Computed values

GGA-PBE predicts that a sheet of HfSnS₂Se₂ (+1% uniaxial strain along a shortest lattice vector) has a unit-cell edge length a of 3.757 Å, a length of lattice vector b of 6.587 Å, a mean NN distance of 2.595 Å, a thickness t measured between outermost atomic centres of 3.080 Å, a distance from tin to the closest atom in its first coordination shell of 2.631 Å and a longest center-to-vertex distance in the Sn coordination polyhedron of 2.793 Å.
GGA-PBEsol gives InAs in F-43m (at 3 GPa) a unit-cell edge length a of 5.984 Å, a ρ of 5.883 g/cm^3, a mean NN distance of 2.591 Å and a mean distance between the indium site and the 4 closest atoms of 2.591 Å. In the lab, InAs (F-43m) at ambient pressure shows a = 6.05 Å (single crystal, 300 K). In the lab, InAs (zincblende, F-43m) at ambient pressure shows a density of 5.67 g/cm³ (300 K).
GGA-PBEsol predicts that Sc2Nb2AuCu in Cm (+1.5% biaxial strain in the (001) plane) has a unit-cell edge length a of 11.30 Å, a length of lattice vector b of 3.053 Å, a unit-cell parameter c of 6.417 Å, a ρ of 8.284 g/cm^3, a mean NN distance of 2.726 Å and a distance from gold to the closest atom in its first coordination shell of 2.771 Å.
GGA-PBE gives orthorhombic CoTaC₂ in Pnma, orthorhombic a unit-cell edge length a of 4.425 Å, a length of lattice vector b of 4.331 Å and a unit-cell parameter c of 8.343 Å.